Formula	Symmetry	Functional	ρλ figure of merit along the worst transport axis [×10⁻¹⁶ Ω m²]
In2Pd5La	Immm	r2SCAN meta-GGA	30.4